DFT results

[DFT-LDA] tetragonal ordered Hf0.4Zr0.4Ti0.2N (space group I4mm), +1.2% shear strain between [001] and [110]: near-Fermi-level density of states (DOS, window half-width ≈ 0.2 eV) = 0.355 states/eV per atom, strain energy = 0.614 meV atom⁻¹, τ_shear = 1.517 GPa
[optB88-vdW] orthorhombic HfSnO4 (space group Cmmm): calculated minimum direct band gap = 2.477 eV
[PBE+U] rhombohedral Tl5VF8 (space group R-3m): total magnetic moment per atom = 0.14 μB/atom
[GGA-PBEsol] monoclinic PdNi2 (space group C2/c), +1.6% biaxial strain in the (010) plane: calculated band gap = 0.00 eV